{"formula": "amorphous In2O3", "case": "In atom (bonded to 4 O at 1.99 to 2.15 Å), defect-free, quenched sample 7", "xc": "HSE06 on r2SCAN geometries", "remark": "such values missed their lab check, which had only other elements; a learned potential made the glass", "¹¹⁵In nuclear quadrupole coupling constant (C_Q) [MHz]": 314}
{"formula": "rutile GeO2", "case": "Al(Ge)-Ga(Ge) associate, charge -1, spin 1/2, about Cs symmetry, nucleus: O with 2 Ge at 1.86 to 1.87 Å and 1 Al at 1.88 Å, 2.67 Å from the atom with the most spin, mean of 2 alike", "xc": "r2SCAN on HSE06 geometries", "remark": "in a test radical the isotropic part was over 25% off the all-electron value", "isotropic part of the ¹⁷O hyperfine tensor [MHz]": -4.86, "A_dip(¹⁷O) (A∥ = A_iso + 2A_dip) [MHz]": -6.57}
{"formula": "a-GaZnO (Ga:Zn = 5:1)", "case": "Ga atom (bonded to 4 O; 3.53 Å from the defect) at an O vacancy holding one H (charge +1; as H on metal; the missing O was bonded to 3 Ga; nearest metals Ga at 1.8 Å, Ga at 2.3 Å, Ga at 3.1 Å, Zn at 3.1 Å and Ga at 3.5 Å)", "xc": "r2SCAN", "remark": "such values missed their lab check; a learned potential made the glass", "gallium-71 quadrupolar coupling C_Q [MHz]": -22.5, "asymmetry ηQ of the quadrupole coupling tensor": 0.83}
{"formula": "gas-phase dissociation Mg(OH)(dmap)⁺ (rearranged) → Mg(dmap) + OH⁺", "case": "dmap: 1-dimethylamino-2-propoxo", "xc": "ωB97M-V//ωB97X-D3(BJ)", "remark": "not checked against measurements", "dissociation energy at 0 K [eV]": 9.93}